## ordered InP0.5Sb0.5 [P3m1, trigonal], (11-20) surface plane, slab thickness = 6.6 Å
PBEsol results
electron affinity (EA): 4.40 eV

## marcasite-type OsP2, (010) surface plane, slab thickness = 11.8 Å
AM05 results
electron affinity (EA): 4.69 eV